crystal & theory & remark & valence offset (film less substrate) [eV] & conduction offset (film less substrate) [eV] \\
\hline
cubic SrTiO$_{3}$(100) deposited on cubic BaO(100) & r2SCAN+rVV10 with HSE06 band edges & - & -0.156 & -0.0468 \\
Amm2 BaTiO3(010) on P4/nmm Bi2OS2(001), fit 2 & r2SCAN+rVV10 with HSE06 band edges & - & -2.05 & 0.525 \\
perovskite LaLuO$_{3}$(100) deposited on rhombohedral NaTmS$_{2}$(10$\bar{1}$4) & r2SCAN+rVV10 with HSE06 band edges & 4f levels left out & -1.40 & 1.99 \\
orthorhombic PbZrO$_{3}$(001) deposited on cubic ZnSe(110) & r2SCAN+rVV10 with HSE06 band edges & - & -1.32 & -0.128 \\
orthorhombic Sc$_{2}$Te$_{3}$(001) deposited on half-Heusler NdPdBi(110) & r2SCAN+rVV10 with HSE06 band edges & 4f levels left out & -0.395 & -0.279 \\
R-3m KSmS2(10-11) on I-42d CuGaS2(110) & r2SCAN+rVV10 with HSE06 band edges & 4f levels left out & -0.575 & 0.332 \\
rhombohedral KTbS$_{2}$(0001) deposited on rhombohedral BaGeF$_{6}$(11$\bar{2}$0) & r2SCAN+rVV10 with HSE06 band edges & 4f levels left out & 7.83 & 2.41 \\
cubic SnTe(111) deposited on hexagonal MoSe$_{2}$(0001) & r2SCAN+rVV10 with HSE06 band edges & - & 1.11 & -0.0388 \\
cation-ordered rock-salt Li$_{3}$NbO$_{4}$(110) deposited on cubic Ge(110) & r2SCAN+rVV10 with HSE06 band edges & - & -3.67 & 1.14 \\
Pnma CaZrO3(010) on F-43m GaP(110) & r2SCAN+rVV10 with HSE06 band edges & - & -3.13 & 0.286 \\
Fm-3m SrO(100) on Fm-3m MgO(100) & r2SCAN+rVV10 with HSE06 band edges & - & 0.454 & -1.46 \\
stannite Cu$_{2}$CdGeTe$_{4}$(001) deposited on rock-salt NiO(100) & r2SCAN+rVV10 with HSE06 band edges & - & 1.75 & -2.36 \\
Pnma YScO3(100) on Cc Cu2GeSe3(010) & r2SCAN+rVV10 with HSE06 band edges & - & -3.30 & 2.52 \\
I4/mmm K2HgO2(001) on Fd-3m Ge(100), fit 3 & r2SCAN+rVV10 with HSE06 band edges & - & -2.40 & 0.213 \\
trigonal SrMg$_{2}$Sb$_{2}$(10$\bar{1}$1) deposited on anti-Ruddlesden-Popper Ca$_{4}$P$_{2}$O(001) & r2SCAN+rVV10 with HSE06 band edges & - & 0.848 & 0.107 \\
cubic CdTe(110) deposited on cation-ordered rock-salt Li$_{3}$NbO$_{4}$(110) & r2SCAN+rVV10 with HSE06 band edges & - & 2.73 & -1.46 \\